{"formula": "orthorhombic LiRuO3", "sg": "Pnma", "case": "(001) facet, film thickness 5.0 Å", "xc": "DFT-HSE06", "calculated E_gap [eV]": 0.0}
{"formula": "CoNiGe", "case": "(10-10)-oriented film, film thickness ~11 Å, plane indexed on the ordered lattice, Pt replacing the outermost Co atoms", "xc": "DFT (LDA)", "net magnetic moment μ [μ_B/atom]": 0.0}